{"compound": "Ta2AuAl", "space_group": "I4/mmm", "method": "r2SCAN meta-GGA", "formation enthalpy [eV atom⁻¹]": -0.25}
{"compound": "cadmium mercury sulfide Cd₂HgS₃", "space_group": "P6₃mc", "method": "HSE06 hybrid DFT", "formation enthalpy [eV atom⁻¹]": -0.61}
{"compound": "ScGeS", "space_group": "P4/nmm", "method": "rMS-RPBEl", "formation enthalpy [eV atom⁻¹]": -1.18}
{"compound": "strontium lead oxide SrPb₃O₄", "space_group": "I4mm", "method": "SevenNet-0 (machine-learned potential)", "remark": "doubtful: it includes the strain energy of another functional's geometry", "formation enthalpy [eV atom⁻¹]": -1.47}
{"compound": "yttrium aluminum germanide Y₃Al₄Ge₂", "space_group": "P6̄2m", "method": "SCAN+rVV10", "formation enthalpy [eV atom⁻¹]": -0.66}
{"compound": "delafossite YCuO₂", "space_group": "R3̄m", "method": "DFT (PBEsol)", "formation enthalpy [eV atom⁻¹]": -2.43}
{"compound": "W₂TiSi₂C₅", "space_group": "R3m", "method": "DFT (PBEsol)", "formation enthalpy [eV atom⁻¹]": 0.20}
{"compound": "hafnium molybdenum nitride HfMo₂N", "space_group": "Cmmm", "method": "HSE06 hybrid DFT", "formation enthalpy [eV atom⁻¹]": -0.42}
{"compound": "MgCd3SeTe2S", "space_group": "Pm", "method": "r2SCAN+rVV10", "formation enthalpy [eV atom⁻¹]": -0.76}
{"compound": "Sc4Bi3Te", "space_group": "Cmmm", "method": "optB86b-vdW", "formation enthalpy [eV atom⁻¹]": -0.84}
{"compound": "Rh3Si", "space_group": "I4/mcm", "method": "DFT (PBEsol)", "formation enthalpy [eV atom⁻¹]": -0.54}
{"compound": "silver aluminum telluride AgAlTe₂", "space_group": "Pmn2₁", "method": "HSE06 hybrid DFT", "remark": "doubtful: it includes the strain energy of another functional's geometry", "formation enthalpy [eV atom⁻¹]": -0.41}
{"compound": "Lu₂PtPd intermetallic", "space_group": "Fm3̄m", "method": "r2SCAN meta-GGA", "formation enthalpy [eV atom⁻¹]": -1.17}
{"compound": "ordered IrAsTe₀.₇₅Se₀.₂₅", "space_group": "R3", "method": "vdW-DF2", "formation enthalpy [eV atom⁻¹]": -0.30}
{"compound": "LiNaGa2S4", "space_group": "I-4", "method": "PET-OMat-S (machine-learned potential)", "formation enthalpy [eV atom⁻¹]": -0.98}
{"compound": "titanium niobium silicide TiNb₂Si₂", "space_group": "P4/mbm", "method": "HSE06 hybrid DFT", "formation enthalpy [eV atom⁻¹]": -0.89}